Simulation summary

compound  symmetry  method  result
Au₂Ag₃In  P6̄m2  SevenNet-l3i5 (machine-learned potential)  C44 18.65 GPa; ν_VRH 0.435; v_L (polycrystal) 3.072 km/s; transverse acoustic velocity v_T in polycrystalline form 1.040 km/s; Debye characteristic temperature from elastic data 132.3 K
tungsten triselenide  Pm3̄m  r²SCAN  lattice parameter along the a axis 4.915 angstrom; mass per unit volume 5.883 g cm⁻³; mean nearest-neighbour distance 2.458 angstrom; average distance d_avg from Se to the 2 nearest atoms 2.458 angstrom